Calculated properties

Compound, Case, Theory, in-plane transverse strain [%]
TaHfSe₄, "2D sheet, -2% uniaxial strain in its plane, at right angles to a shortest lattice vector", GGA-PBE, 0.402
Bi₄S₃Te₃, "2D sheet, +2% uniaxial strain in its plane, at right angles to a shortest lattice vector", GGA-PBEsol, -0.470
arsenic triselenide, "2D sheet, +1.2% uniaxial strain in its plane, at right angles to a shortest lattice vector", GGA-PBE, -0.168
Hg₆Si₂O₇, "2D sheet, +2.4% uniaxial strain along a shortest lattice vector", GGA-PBE, -0.874
VNbS4, "sheet, +1% uniaxial strain along a shortest lattice vector", GGA-PBE, -0.343
Sn₃Se₄S₂, "2D sheet, -2% uniaxial strain in its plane, at right angles to a shortest lattice vector", r2SCAN meta-GGA, 0.482
Ge₂PBr, "2D sheet, -2.4% uniaxial strain along a shortest lattice vector", GGA-PBE, 0.799
ReWS₄, "2D sheet, +2% uniaxial strain along a shortest lattice vector", r2SCAN meta-GGA, -1.051
WReS3Se, "sheet, -1.5% uniaxial strain in its plane, at right angles to a shortest lattice vector", GGA-PBE, 0.446
Ta₂PdS₅Se, "2D sheet, +1% uniaxial strain along a shortest lattice vector", GGA-PBEsol, -0.144
SnGeSeTe, "sheet, +2% uniaxial strain along a shortest lattice vector", rev-vdW-DF2, -1.568
ReMoSe₄, "2D sheet, +0.8% uniaxial strain in its plane, at right angles to a shortest lattice vector", GGA-PBE, -0.157